First-principles data

| Compound | Space group | Case | Functional | Remark | Surface energy [J/m2] |
|---|---|---|---|---|---|
| Ag2 B2 S1 Te3(110) surface | No. 5 | - | DFT-r2SCAN | - | 0.2 |
| Au4 F5 Na1(110) surface | No. 87 | - | r2SCAN+rVV10 | perhaps lowered by a distortion | 0.3 |
| H5 Li4 Ru1(101) surface | No. 87 | - | DFT-r2SCAN | - | 0.5 |
| Cu1 Sc2 Si2(100) surface | No. 127 | - | DFT-r2SCAN | - | 1.6 |
| C4 Mg1 Sc3(112) surface | No. 71 | - | DFT-r2SCAN | - | 1.4 |
| Hf1 Rh3 Zr2(10-10) surface | No. 164 | - | DFT-PBEsol | - | 1.8 |
| Co1 Ni1 Si1(101) surface | No. 62 | - | DFT-r2SCAN | - | 2.1 |
| CsCl-type TiZn(310) surface | - | - | DFT-r2SCAN | - | 2.2 |
| MgHgSi2As4 | I-4 | (100) surface | DFT-r2SCAN | - | 0.8 |
| LiCaSb | Pnma | (210) surface | r2SCAN+rVV10 | - | 0.8 |
| MnTe (manganese telluride) | No. 216 | (110) surface plane | DFT-r2SCAN | - | 0.4 |
| CaAs2P | P-1 | (100) surface | r2SCAN+rVV10 | - | 0.5 |
| H1 I3(010) surface | No. 14 | - | r2SCAN+rVV10 | perhaps lowered by a distortion | 0.1 |
| Ag2 F4 Li1(111) surface | No. 70 | - | DFT-r2SCAN | - | 0.3 |
| F1 Nb2 Nd1 O6(110) surface | No. 74 | - | DFT-r2SCAN | - | 0.8 |
| Au2 Bi1 Pd3(0001) surface | No. 164 | - | DFT-r2SCAN | - | 1.1 |
| Cd2 Mg1 S3(110) surface | No. 36 | - | DFT-r2SCAN | - | 0.5 |
| C4H4N2(110) surface | No. 58 | - | r2SCAN+rVV10 | - | 0.1 |
| Co1 Sn1(110) surface | No. 198 | no spin | DFT-PBEsol | - | 1.2 |
| C3 Ti2 Zr2(201) surface | No. 12 | - | DFT-r2SCAN | - | 2.2 |
| Ti4N | Cmmm | (130) surface | DFT-r2SCAN | - | 2.1 |
| Ca1 Ge1 Pt1(100) surface | No. 198 | - | DFT-r2SCAN | - | 1.0 |
| Ba2 P2 Zn1(110) surface | No. 72 | - | r2SCAN+rVV10 | - | 0.6 |
| La2 Mg1 Mn1 O6(10-14) surface | No. 148 | - | DFT-r2SCAN | - | 1.3 |